{"compound": "BeCdSe₂", "space_group": "Pmn2₁", "system": "(100) surface, 5.8 Å thin film", "method": "mTASK", "ionization potential (IP) [eV]": 6.12}